Computed values

formula & symmetry & case & experimental value & functional & remark & result \\
\hline
ZrSn3Se8 & R-3m & on the lattice of ZrSn3S8 & - & PBE & doubtful & density of states within about 0.4 eV of the Fermi energy 0.266 states/eV per atom \\
rhombohedral FeCo$_3$S$_8$ & #148 & -1% biaxial strain parallel to (0001) & - & PET-OMat-S (machine-learned potential) & - & mean atomic volume 13.5 Å³/atom \\
Fe6ZnGe & P2/m & - & - & MACE-MPA-0 (machine-learned potential) & - & bulk modulus B 148 GPa \\
zinc-blende GaN & - & - & electronic permittivity = 5.3 (zincblende, 300 K), refractive index = 2.5 (zincblende, at 413 nm) & PBE & - & average ε$_∞$ 6.161; polarization-averaged long-wavelength refractive index 2.482; birefringence Δn (n$_e$ − n$_o$) 0.000 \\